Within HSE06-D3(BJ)//r²SCAN+rVV10, the etch step (*O)2SiF2 + HCl(g) → (*O)SiClF2 + *OH (HCl breaking the Si-O back bond; once the site has reacted with 1 HF) on (10-10) α-quartz SiO2 bearing 7.6 vicinal OH groups per nm² (A_cell = 1.31 nm²) (remark: not checked against measurements) is found to have an adsorption energy of the pre-reaction complex (negative if exothermic) of -0.37 eV, a relative energy of the product (separated reactants = 0) of 0.35 eV and a net energy change from non-interacting reactants to product at the preferred site among those tested of -0.01 eV. The etch step (*Ge)2(*GeH)GeCl + HCl(g) → (*Ge)(*GeH)GeCl2 + *GeH (HCl breaking the Ge-Ge back bond) on dimerized Ge(100)-(2×1) with one terminal Ge-H bond per dimer atom (A_cell = 1.28 nm²) was studied in HSE06-D3(BJ)//r²SCAN+rVV10 (remark: not checked against measurements), where its adsorption energy of the pre-reaction complex (negative if exothermic) equals -0.33 eV and its relative energy of the product (separated reactants = 0) equals 0.20 eV. The reaction N-SiH2(NHtBu)* + NH2 → N-SiH(NHtBu)* + NH3 (hydrogen abstraction by a radical; following N-H* + SiH2(NHtBu)2 → N-SiH2(NHtBu)* + tBuNH2; the grafted Si is bonded to one NH of the surface) on β-Si3N4(0001) with 6.0 NH2 and 6.0 NH per nm² (1.50 nm² cell) was studied in RPBE//r²SCAN+rVV10 (remark: not checked against measurements; no other adsorption site was searched), where its energy of adsorption of the unreacted species (exothermic taken as negative) equals 0.00 eV. Within rev-vdW-DF2//r²SCAN+rVV10, the reaction O-H* + Ta(NtBu)(NEt2)3 → O-Ta(NtBu)(NEt2)2* + HNEt2 (first ligand exchange) on hydroxylated monoclinic ZrO2(001), with 7.5 bridging OH per nm² (1.07 nm² cell) (remark: not checked against measurements) is found to have a precursor-state adsorption energy before reaction (negative = bound) of -1.38 eV, a reaction energy ΔE, separated reactants → separated products of -0.84 eV, a reaction energy at the most stable site found, from separated reactants to separated products of -2.10 eV, a pre-desorption reaction energy, from separated reactants to adsorbed products of -1.52 eV and a ΔE_des of the gaseous product of 0.68 eV. Within HSE06-D3(BJ)//r²SCAN+rVV10, the reaction Si-H* + ZnEt2 → Si-ZnEt* + C2H6 (ligand exchange on a hydrogen-ended surface) on 4H-SiC(0001), with one H on each top Si atom (0.98 nm² cell) (remark: not checked against measurements; on the hexagonally stacked one of this polytype's two terraces) is found to have an energy of adsorption of the unreacted species (exothermic taken as negative) of -0.55 eV, an overall reaction energy ΔE (isolated reactants → isolated products) of -1.01 eV, a pre-desorption reaction energy E_rxn (vs. separated reactants) of -1.26 eV and an energy required to desorb the gaseous product of 0.25 eV. Within RPBE//r²SCAN+rVV10, the reaction ZnEt2 → ZnEt* + Et* (dissociative adsorption) on unpassivated Ta(110) surface (in-plane supercell area 1.23 nm²) (remark: not checked against measurements) is found to have a precursor-state adsorption energy before reaction (negative = bound) of -0.56 eV, a product energy referenced to the separated reactants of -1.53 eV and a product energy referenced to the separated reactants, at the energetically preferred site found of -1.58 eV. The ligand transfer F* + B(CH3)3 → CH3* + BF(CH3)2, which hands CH3 to the added Zr atom (originally bonded to 6 F) on β-ZrF4(100) carrying one extra ZrF4 formula unit (1.54 nm² slab cell) was studied in ωB97M-V//r²SCAN+rVV10 (remark: not checked against measurements), where its adsorption energy of the unreacted molecule (negative = exothermic) equals -0.31 eV, its overall reaction energy, separated reactants to separated products equals 0.86 eV, its energy of the adsorbed product state with respect to the separated reactants equals 0.16 eV and its energy change on desorption of the gaseous product equals 0.69 eV. Within RPBE//r²SCAN+rVV10, the reaction N2H4 → NHNH2* + H* (dissociative adsorption) on unpassivated Ni(111) surface (in-plane supercell area 0.83 nm²) (remark: not checked against measurements) is found to have a precursor-state adsorption energy before reaction (negative = bound) of -0.36 eV and a product energy referenced to the separated reactants of -0.63 eV. The reaction Si(SiH3)4(g) + H* → Si(SiH3)3* + SiH4(g) (exchange with a surface group; the two bonds swap partners) at a surface Si atom on H-covered Si(110) (1.25 nm² cell) was studied in r²SCAN+rVV10 (remark: not checked against measurements), where its energy of adsorption of the unreacted species (exothermic taken as negative) equals -0.35 eV and its overall reaction energy ΔE (isolated reactants → isolated products) equals -0.29 eV. The ligand transfer O* + SF4 → O-SF3* + F*, which hands F to a top La atom (originally bonded to 6 O) on clean hexagonal La2O3(0001) surface (1.20 nm² slab cell) was studied in rev-vdW-DF2//r²SCAN+rVV10 (remark: not checked against measurements), where its adsorption energy of the unreacted molecule (negative = exothermic) equals -1.29 eV, its energy of reaction, separated reactants to product equals -1.61 eV and its energy change of reaction from isolated reactants to product, best site found equals -2.61 eV. The reaction SiH3(NiPr2) → SiH3* + NiPr2* (dissociative adsorption) on adsorbate-free TiN(100) (in-plane supercell area 1.16 nm²) was studied in RPBE//r²SCAN+rVV10 (remark: not checked against measurements; its electronic state is in doubt), where its precursor-state adsorption energy before reaction (negative = bound) equals 0.35 eV and its product energy referenced to the separated reactants equals 1.67 eV. Within rev-vdW-DF2//r²SCAN+rVV10, the reaction O-H* + BF3 → O-BF2* + HF (first ligand exchange) on hydroxylated α-Al2O3(0001), with 15.3 bridging OH per nm² (A_cell = 1.37 nm²) (remark: not checked against measurements) is found to have an energy of adsorption of the unreacted species (exothermic taken as negative) of -1.41 eV, an overall reaction energy ΔE (isolated reactants → isolated products) of -0.15 eV, a pre-desorption reaction energy E_rxn (vs. separated reactants) of -0.84 eV and an energy required to desorb the gaseous product of 0.69 eV.